Calculated properties

Formula; Space group; Case; Theory; Result
2H-Se2W; -; +6.75% shear strain between [1-100] and [11-20]; rVV10; "energy relative to the unstrained cell 20.99 meV/atom; shear stress 4.633 GPa"
zinc-blende MgSe; F-43m; -1.5% biaxial strain in the (110) plane; PBEsol; "energy relative to the unstrained cell 2.744 meV/atom; mean in-plane stress, positive in tension -1.083 GPa"
BeTe4Zn3; P-43m, No. 215; +1.5% biaxial strain in the (111) plane, other dimensions held; PBEsol; "energy relative to the unstrained cell 4.353 meV/atom; mean in-plane stress, positive in tension 1.812 GPa"
AlAs3BGa; P3m1, No. 156; -1.5% biaxial strain in the (0001) plane; PBEsol; "energy relative to the unstrained cell 4.978 meV/atom; mean in-plane stress, positive in tension -2.745 GPa"
Al2GaLu2N5; R-3m, No. 166; -2.4% uniaxial strain along [1-100]; r2SCAN; "energy relative to the unstrained cell 5.849 meV/atom; uniaxial stress, positive in tension -7.697 GPa"
Si7Sn; Cm, No. 8; -1.6% biaxial strain in the (001) plane; r2SCAN; "energy relative to the unstrained cell 6.434 meV/atom; mean in-plane stress, positive in tension -3.019 GPa"
Pt2CoAl3; P4/mmm; +1.5% uniaxial strain along [110], other dimensions held; PET-OMAD-S (machine-learned potential); "energy relative to the unstrained cell 2.544 meV/atom; uniaxial stress, positive in tension 4.075 GPa"
CdO4Zn3; R3m, No. 160; -1.6% biaxial strain in the (11-20) plane; SevenNet-l3i5 (machine-learned potential); "energy relative to the unstrained cell 3.881 meV/atom; mean in-plane stress, positive in tension -2.843 GPa"
Sn2HfGeN4; Cm; +3% uniaxial strain along [010]; r2SCAN+D3(BJ)-ATM; "energy relative to the unstrained cell 7.555 meV/atom; uniaxial stress, positive in tension 5.237 GPa"
HfPtSe6Sn; R3, No. 146; +2.4% biaxial strain in the (0001) plane, other dimensions held; r2SCAN+D3(BJ); "energy relative to the unstrained cell 11.52 meV/atom; mean in-plane stress, positive in tension 2.973 GPa"
Cl6GeK2; I4/m, No. 87; +3% shear strain between [100] and [001]; PET-MAD-S 1.6 (machine-learned potential); "energy relative to the unstrained cell 0.788 meV/atom; shear stress 0.352 GPa"
Al4AsP2Sb; Amm2, No. 38; +1.5% biaxial strain in the (001) plane; PET-OMAD-S (machine-learned potential); "energy relative to the unstrained cell 3.141 meV/atom; mean in-plane stress, positive in tension 1.442 GPa"